Formula  Symmetry  Case  Method  Result  measured
RuSc  No. 166  neutral Sc_Ru, biaxial ε∥ = +2% on (111), 32 atoms/cell  PBEsol  density of states within about 0.4 eV of the Fermi energy 0.691 states/eV per atom  -
Pb4HfZrTi2O12  Imm2  -  MACE-MPA-0 (machine-learned potential)  V/N 14.5 Å3/atom  -
CoTiSi(100)  No. 62  6.1 Å thin film  PET-OMat-S (machine-learned potential)  E_surf 2.50 J/m^2  -
In2AlP3  Cc  (010) surface, 18.2 Å film  HSE06@PBE  computed min. direct gap 2.248 eV  -
Ti2Pd3  Cmcm  -  PBEsol  density of states within about 0.2 eV of the Fermi energy 0.827 states/eV per atom  -
chalcopyrite ZnGeP2  No. 122  -  PBE0@PBE  computed min. direct gap 2.652 eV  smallest direct gap = 2.37 eV (chalcopyrite, 300 K, A transition, pseudodirect material)
NbTa5N6(10-10)  No. 189  9.0 Å thin film  r²SCAN  density of states within about 0.2 eV of the Fermi energy 0.351 states/eV per atom  -
AlIn4As5  No. 8  -  PBEsol  unit cell dimension a 7.333 Å; b-axis lattice constant 4.272 Å; unit-cell parameter c 17.52 Å; calculated density 5.257 g/cm^3; avg. NN distance rNN 2.580 Å; mean bond length at the Al site for 4-fold coordination 2.528 Å  -